First-principles data

amorphous In-Ga oxide (In:Ga = 3:1), O atom (bonded to 4 In; 3.41 Å from the defect) at interstitial H (charge -1; as H on metal; nearest metals In at 1.9 Å, In at 2.0 Å, Ga at 3.0 Å, In at 3.1 Å and In at 3.4 Å) by HSE06 on r2SCAN geometries (remark: such values missed their lab check; a learned potential made the glass; usually not the lowest form at this charge; includes a lasting rearrangement of the glass) → ¹⁷O quadrupolar coupling constant C_Q 2.37 MHz
the gas-phase dissociative electron attachment e⁻ + InMe3(CO) → InMe2(CO) + CH3⁻ by PBE0-D3(BJ)//ωB97X-D3(BJ) (remark: not checked against measurements) → reaction threshold energy from thermochemistry at 0 K 2.71 eV
gaseous Sn(NCO)4⁺, doublet, cation of: tetrakis(isocyanato)tin by ωB97X-D3(BJ) → shortest central atom–ligand distance d(Sn–N) 1.934 Å, center-to-ligand d_max(Sn–N) 2.207 Å, smallest N–Sn–N bond angle 94 °, largest ∠N–Sn–N 119 °
electron-impact dissociative attachment of TaF4Cl gas forming TaF4 and Cl⁻ by B2GP-PLYP-D3(BJ)//ωB97X-D3(BJ) (remark: not checked against measurements) → reaction threshold energy from thermochemistry at 0 K 0.80 eV
amorphous SiO2 with 4.1 OH per nm², reaction [CHO2]* + Mo(CO)6 → [CHO2]Mo(CO)5* + CO at a full inhibitor layer of HCOOH (bound by HCOOH + OH* → CHO2* + H2O; 4.1 per nm²), 1.45 nm² cell, gas at 10 Pa by transition-state theory on r2SCAN+rVV10 (remark: not checked against measurements; from a constrained structure, not a true saddle; one patch of a glass that a learned potential made; the slab has a lower form; with estimated vibrations) → log10 of the net turnover frequency in s⁻¹ at 150 °C, neglecting competing reactions -10.1, log10 of the net turnover frequency in s⁻¹ at 250 °C, neglecting competing reactions -8.1, log10 of the net turnover frequency in s⁻¹ at 350 °C, neglecting competing reactions -6.8
electron-impact dissociative attachment of MoF4 gas forming MoF3 and F⁻ by r2SCAN-D4//ωB97X-D3(BJ) (remark: not checked against measurements) → reaction threshold energy from thermochemistry at 0 K 1.42 eV
amorphous oxide of In and Ga in the atomic ratio 2:1, O atom (bonded to 1 In and 2 Ga; 2.76 Å from the defect) at an O vacancy holding one H (charge -1; as H on metal; the missing O was bonded to 2 In and 1 Ga; nearest metals In at 1.8 Å, In at 2.2 Å, Ga at 2.9 Å, Ga at 3.2 Å and Ga at 3.2 Å) by r2SCAN meta-GGA (remark: not checked against measurements; a learned potential made the glass; it may ionize in a larger cell; metals trap two of the electrons, and in HSE06 such forms are almost never as stable as charge +1; without the cell's charged background, about 0.2 eV higher per unit of positive charge; with the core hole its sign may differ) → initial-state O 1s core-level binding energy shift relative to the O average in the defect-free film 0.13 eV, change in the atom's initial-state O 1s binding energy on introducing the defect -0.13 eV
amorphous mixed oxide of indium, gallium and zinc in the atomic proportions 1:1:2, Zn atom (neighbours O at 1.98, 1.99, 2.03, 2.05 and 2.29 Å; nearest metal Ga at 2.81 Å), quenched structure 1, no defects by r2SCAN ΔSCF (remark: not checked against measurements; a learned potential made the glass) → Zn 2p core-level shift (CLS) from the mean Zn binding energy in the pristine film -0.06 eV
gas-phase reaction SiCp(NMe2)3 → Si(NMe2)3 + Cp by ωB97M-V//PBE0-D3(BJ) (remark: not checked against measurements) → BDE at 298 K 328.5 kJ mol⁻¹, reaction free energy at 298 K and 1 bar 261 kJ mol⁻¹, reaction free energy at 500 K and 1 bar 216 kJ mol⁻¹, reaction free energy at 700 K and 1 bar 172 kJ mol⁻¹
O interstitial in amorphous In-Ga-O (In:Ga = 1:2), where, in charge state 0, a peroxide bond joins an O lying 2.00 Å from Ga and 2.27 Å from In to an O lying 1.91 and 2.02 Å from two Ga atoms by r2SCAN meta-GGA (remark: a learned potential made the glass; not checked against measurements, and a related check on crystals missed; a single hole may be bound too weakly; one site in one model) → U_eff 0.23 eV
amorphous In2O3, O atom (bonded to 4 In; 3.70 Å from the defect) at interstitial H (charge +1; as a hydroxyl; nearest metals In at 2.6 Å, In at 2.6 Å, In at 2.9 Å, In at 3.0 Å and In at 3.2 Å) by HSE06 on r2SCAN geometries (remark: such values missed their lab check; a learned potential made the glass) → ¹⁷O quadrupolar coupling constant C_Q 2.78 MHz
gallium(III) arsenide, H in an interstitial position next to H in an interstitial position, charge 0, Cs but nearly D2d symmetry, local vibrational mode: the 3rd highest of 4, mainly a rattling of the whole H2 molecule by HSE06 at r2SCAN's lattice → harmonic mode frequency ω (64-site supercell, Brillouin zone sampled at one point) 739 cm^-1
gaseous CuF(vtms), name: fluoro(vinyltrimethylsilane)copper by ωB97X-D3(BJ) → E_ZPE 4.300 eV
an intermediate of the gas-phase insertion Ti(N(CH3)2)2Cl2 + SiH2 → Ti(N(CH3)2)2(SiH2Cl)Cl, singlet, with both the old and the new bonds, off the path by ωB97X-D3(BJ) → Ti–Cl distance (bond broken in the reaction) 2.48 Å, Mayer bond order (MBO) of the Ti–Cl bond cleaved during the reaction 0.54, Ti–Si distance (bond formed in the reaction) 2.78 Å, Mayer bond order of the Ti–Si bond formed in the reaction 0.40, Si–Cl distance (bond formed in the reaction) 2.27 Å, Mayer bond order of the Si–Cl bond formed in the reaction 0.71
perovskite (SrHfO3)_8 cell with Y occupying 2 of the Sr positions and 1 more left vacant, lowest-energy ordering sampled, stress-free Pm structure, pseudocubic axes labeled so that a ≤ b ≤ c by DFT-LDA (remark: not checked against measurements) → unit-cell dimension a 3.978 Å, b 4.004 Å, unit-cell dimension c 4.015 Å, Vf.u. 63.94 Å^3, mean angle subtended at a shared anion by adjacent octahedral cations 151.6 °, maximum deviation from 90° of the angles between lattice vectors 1.1 °
wurtzite cadmium(II) sulfide, P substituting for Cd by r2SCAN+rVV10 with HSE06 band edges (remark: an unsure finite-size correction) → (1+/3+) charge transition level above the VBM 0.80 eV, (1+/3+) charge transition level below the CBM 1.43 eV